1. Au2Ca2PAs (P3m1), at 4 GPa: r2SCAN lowest zone-center optical phonon frequency (negative if imaginary) 23.42 cm⁻¹
2. ZrSn2S4Te2 (P3m1): r2SCAN+rVV10 lowest zone-center optical phonon frequency (negative if imaginary) 16.94 cm⁻¹
3. Sn3Mo2Sb (Fmm2): PET-OMat-S (machine-learned potential) lowest zone-center optical phonon frequency (negative if imaginary) 98.49 cm⁻¹
4. Ba2CuO2Cl (R-3m): PBEsol lowest zone-center optical phonon frequency (negative if imaginary) 45.63 cm⁻¹, directionally averaged lattice thermal conductivity κ_L at 300 K 3.217 W/(m·K), κ_lat ⊥ c at 300 K 3.523 W/(m·K), c-axis κ_lat at 300 K 2.607 W/(m·K), Tr(κ_L)/3 at 300 K with zero isotopic mass variance 3.236 W/(m·K)